Simulation summary

Within r2SCAN on r2SCAN+rVV10 geometries, an N atom (in C4H10N; bonded to 2 C, and to Ge of the surface) of the adsorbed product of the step SiH2(NEt2)2 → SiH2(NEt2)* + NEt2* on p(2×2) asymmetric-dimer reconstruction of clean Ge(100) (coverage 0.78 × 10¹⁴ cm⁻²) (remark: the product may have lower forms) is found to have a Bader effective charge of nitrogen in the ground state of -1.24 e, a net Bader charge of the core-ionized nitrogen atom, core-hole charge included of -1.19 e and a number of electrons gained by the adsorbate on core-hole formation from Bader analysis, which overestimates the charge transfer of 0.35.

An O atom (bonded to 3 Ga; 2.07 Å from the defect) at an O vacancy (charge 0; the missing O was bonded to 3 Ga; nearest metals Ga at 2.1 Å, Ga at 2.1 Å, Ga at 2.3 Å, Ga at 3.0 Å and Ga at 3.2 Å) in am-Ga2O3 was studied in LAK on r2SCAN geometries (remark: such values missed their lab check; a learned potential made the glass), where its C_Q(¹⁷O) equals 4.41 MHz.

Within DFT-r2SCAN, V_O + N near the interface of a-ZrO2 on a-Al2O3 (0.1 Å into the a-Al2O3 from interface 1) (remark: one site in one model; the defect moves or rebonds away from this site; not checked against measurements) is found to have a detachment energy of nitrogen as a free atom, with the charge state staying at +1 of 3.79 eV.

SiH2I2* → SiH2I* + I* on Co/Si-terminated CoSi(100) with 2.6 acac per nm² (1.56 nm² cell, acac: acetylacetonate) was studied in optB88-vdW//rev-vdW-DF2 (remark: the same calculation in rev-vdW-DF2 missed its lab check on clean surfaces' barriers; the clean surface's cell may differ in width), where its ΔΔE_TS (covered − clean, each vs. gas phase) equals 1.23 eV.

a 3-atom Fe cluster on TiN(111), with a full layer of O in the places of the next N (lowest form found, unreacted with the surface) was studied in RPBE (remark: the same calculation in r2SCAN+rVV10 missed its lab check; rests on an intact structure that is metastable against reacting with the surface; an idealized termination), where its island binding energy per atom with respect to well-separated adatoms (> 0 if bound) equals 0.07 eV, its detachment energy of one atom to an isolated adatom equals 0.54 eV, its excess energy per atom relative to the bulk metal equals 1.90 eV and its binding energy per atom relative to free atoms (positive = bound) equals 2.37 eV.

Within LAK on r2SCAN geometries, an In atom (neighbours O at 2.12, 2.15, 2.17, 2.26 and 2.30 Å; nearest metal Ga at 3.23 Å; 1.9 Å from the defect) at an O vacancy with one H 2.0 Å away (charge 0; as H on metal; the missing O was bonded to 3 In and 1 Zn; the metals nearest to the vacant site are In at 1.9 Å, Ga at 1.9 Å, In at 2.5 Å, In at 3.0 Å and Zn at 3.0 Å) in a-InGaZnO (In:Ga:Zn = 4:1:1) (remark: a learned potential made the glass; the structure isn't a minimum in HSE06; it may ionize in a larger cell; this form is never the stable one in HSE06) is found to have a s contribution to the local spin moment in the PAW sphere of 0.041 electrons, a p-projected spin density integrated over the atomic PAW sphere of 0.044 electrons and a d-projected spin population within the atomic PAW sphere of 0.010 electrons.

tetragonal (P42/nmc) ZrO2 with Ga on 9.38% of the cation sites and V on 9.38% of the cation sites (stress-free, one quasi-random Zr26Ga3V3O64 cell) was studied in r2SCAN+rVV10 (remark: not checked against measurements; the tetragonal cell is distorted, and is tetragonal only on average), where its shortest axis of the pseudocubic unit cell equals 5.039 angstrom, its middle pseudocubic lattice parameter equals 5.053 angstrom and its longest pseudocubic lattice parameter equals 5.268 angstrom.

gaseous TeMePh (name: methyl(phenyl)tellurium) was studied in r2SCAN-D4//ωB97X-D3(BJ) (remark: not checked against measurements), where its vertical ionization energy equals 7.30 eV and its IP_ad equals 7.28 eV.